Task: estimate the PBE result for cubic TiS<sub>2</sub> in Fd-3m (+2.25% biaxial strain in the (001) plane, other dimensions held).
Answer: elastic strain energy 5.564 meV per atom and mean in-plane stress σ<sub>∥</sub> (positive = tensile) 2.188 GPa

Task: estimate the PET-OMat-S+D3(BJ) (machine-learned potential) result for HfSeS in P-3m1 (-3% biaxial strain in the (0001) plane).
Answer: elastic strain energy 19.59 meV per atom and mean in-plane stress σ<sub>∥</sub> (positive = tensile) -4.822 GPa

Task: estimate the PET-MAD-S 1.6 (machine-learned potential) result for WC-type NbN (+1% biaxial strain in the (0001) plane, other dimensions held).
Answer: elastic strain energy 4.233 meV per atom and mean in-plane stress σ<sub>∥</sub> (positive = tensile) 6.172 GPa

Task: estimate the PBE result for WO<sub>3</sub> in Pm-3m (-1.5% biaxial strain in the (001) plane).
Answer: elastic strain energy 13.73 meV per atom and mean in-plane stress σ<sub>∥</sub> (positive = tensile) -10.60 GPa

Task: estimate the r2SCAN result for AuIn<sub>4</sub> in Ccce (+2% biaxial strain in the (010) plane, other dimensions held) (remark: doubtful).
Answer: elastic strain energy 6.717 meV per atom

Task: estimate the PBEsol result for Co<sub>2</sub>GeSi in P2<sub>1</sub> (+2.4% uniaxial strain along [001], other dimensions held).
Answer: elastic strain energy 6.142 meV per atom and σ (uniaxial, tension positive) 6.936 GPa

Q: What does PBE give for 10H-ZnS in P6<sub>3</sub>mc (-1.2% uniaxial strain along [0001])?
A: The elastic strain energy is 1.037 meV per atom and the σ (uniaxial, tension positive) is -1.372 GPa.

Task: estimate the MACE-MPA-0 (machine-learned potential) result for WMo7N8 in P3m1 (+1% biaxial strain in the (0001) plane, other dimensions held).
Answer: elastic strain energy 4.351 meV per atom and mean in-plane stress σ<sub>∥</sub> (positive = tensile) 6.814 GPa